DFT results

Q: What does r2SCAN+SOC give for the point defect Vac<sub>Sn</sub><sup>0</sup> in AuInSn (P6<sub>3</sub>mc) (cell size N<sub>atoms</sub> = 24)?
A: The electronic density of states near the Fermi level (within about 0.4 eV) is 0.405 states/eV per atom.